Simulation summary

Pb<sub>7</sub>SSe<sub>4</sub>Te<sub>2</sub> (R-3m), +1.6% uniaxial strain along [11-20]
functional: DFT-r2SCAN
hole mass (harmonic mean over directions): 0.141 m_e
energy relative to the unstrained cell: 1.307 meV/atom
uniaxial stress, positive in tension: 0.879 GPa